amorphous SiO2 with 4.1 OH per nm², Mo(CO)6 adsorbed on a full inhibitor layer of butylphosphonic acid (bound by BuPO3H2 + OH* → PC4H10O3* + H2O; 3.4 per nm²), less one molecule per cell,, 1.45 nm² cell
functional: HSE06-D3(BJ)//r2SCAN+rVV10
remark: not checked against measurements; one patch of a glass that a learned potential made; the slab has a lower form
molecular adsorption energy (negative if bound): -0.90 eV